Computed values

With r²SCAN, we obtain for tetragonal ZrTcSb (No. 139) (species: O2) an exothermicity of the O2 uptake reaction of 9.84 eV per molecule and an O2 uptake by weight in the first reaction step of 5.1 %.

Calculations on tetragonal Zr3Ga (No. 82) (species: O2) with r²SCAN yield an exothermicity of the O2 uptake reaction of 12.22 eV per molecule and an O2 uptake by weight in the first reaction step of 0.9 %.